When the (010) surface of Cd2ZnTe3 in Cc, monoclinic is calculated with r2SCAN+rVV10, the surface energy is 0.39 J/m².
We ran r2SCAN meta-GGA on the (010) surface of Ca2Ta2O7 in Cmcm, orthorhombic and found that its surface energy is 0.75 J/m².
When the (301) surface of Th2Cu2Sn in P4/mbm, tetragonal is calculated with r2SCAN+rVV10, the surface energy is 1.48 J/m².
We ran r2SCAN meta-GGA on the (01-12) surface of rhombohedral BiAlO3 in R3c, rhombohedral and found that its surface energy is 0.88 J/m².